First-principles data

At the r2SCAN meta-GGA level, tetragonal GaCu₂Fe (P4/mmm, No. 123) (fixed FeNi₂Ga cell) shows a magnetic moment of 0.59 μB per atom.
At the r2SCAN meta-GGA level, tetragonal Ni₂CrHg₅O₈ (P4/mmm, No. 123) shows a volume of 13.1 Å³ per atom.
According to DFT (PBEsol), trigonal Ni₂CoV₂Si₄ (P3m1, No. 156) has a magnetic moment of 0.15 μB per atom.
According to DFT-LDA, tetragonal CSe₂ (P4₂/mnm, No. 136) (under 1.5 GPa pressure) has a volume of 23.7 Å³ per atom.
According to MACE-MPA-0 (machine-learned potential), orthorhombic Mo₁₄NbCu (Cmmm, No. 65) (under 6 GPa pressure) has a volume of 15.4 Å³ per atom.
At the r2SCAN meta-GGA level, CoPd7 (Fm-3m) (on the lattice of CoFe7) shows a bulk modulus of 481 GPa.
According to HSE06 hybrid DFT, orthorhombic Zr₂TiC₂ (Immm, No. 71) (+3% (001) biaxial strain, out-of-plane dimension fixed) has a density of states within about 0.2 eV of the Fermi level of 0.410 states/eV per atom, an energy relative to the unstrained cell of 34.91 meV/atom and a mean in-plane stress, positive in tension of 12.21 GPa.
According to r2SCAN+D3(BJ), triclinic C₄H₈N₃O₄As (P1, No. 1) (fixed C₄H₈N₃O₄P cell) has a calculated smallest direct gap of 3.765 eV.